Ru(0001) surface with a monolayer of hydrogen adsorbed at fcc hollow sites, intact adsorbed (3-aminopropyl)triethoxysilane, θ = 0.63 nm⁻² by r²SCAN on r²SCAN+rVV10 geometries (remark: at best metastable, as a reacted form is lower) -> work function after adsorption 4.14 eV
gas-phase ligand-exchange reaction IrCl(CO)3 + SiH2Cl2 → IrH(CO)3 + SiHCl3 by PW6B95-D3(BJ)//ωB97X-D3(BJ) (remark: not checked against measurements) -> singlet TS enthalpy at 298 K with respect to the isolated reactants (step 1 of 2) 20.2 kJ/mol